Simulation summary

Cu2SeS [P21, #4] / PBEsol / DOS within ~0.4 eV of EF 0.209 states/eV per atom
LuRh2 Laves phase, Ru incorporated on the Rh sublattice, 1-in-16 replacement / PBEsol / DOS within ~0.4 eV of EF 0.750 states/eV per atom
ZnAl5S8 [I-4m2, #119], neutral Zn on the S site (next to 3 Al and 1 Zn), cell size N_atoms = 28 / vdW-DF2 / DOS within ~0.4 eV of EF 0.182 states/eV per atom
La4SbS3 [Pmmm, #47] / vdW-DF2 / DOS within ~0.4 eV of EF 0.593 states/eV per atom
La8AgGa2 [P-1] / HISS / DOS within ~0.4 eV of EF 0.772 states/eV per atom
CuAu-type NbIr, Zr incorporated on the Ir sublattice, 1-in-16 replacement / HSE06 / DOS within ~0.4 eV of EF 0.531 states/eV per atom
AlB2-type TaB2 / PBEsol / DOS within ~0.4 eV of EF 0.309 states/eV per atom
Mg2YPd5 [I4/mmm, #139] / optB88-vdW / DOS within ~0.4 eV of EF 0.335 states/eV per atom
SrZnSi [P63/mmc, #194] / AM05 (remark: doubtful: the average over energy may be far from the value at the Fermi level itself, and can even change the other way) / DOS within ~0.4 eV of EF 0.296 states/eV per atom
Mo5Ge3C [P63/mcm, #193] / HSE06 / DOS within ~0.4 eV of EF 0.506 states/eV per atom
C11b Cr2Al [I4/mmm, #139], Be incorporated on the Al sublattice, x_Be = 20% / OFR2 / DOS within ~0.4 eV of EF 0.745 states/eV per atom
Ti3AlC [Pm-3m], Br substituting for C, 25% Br / PBEsol / DOS within ~0.4 eV of EF 0.799 states/eV per atom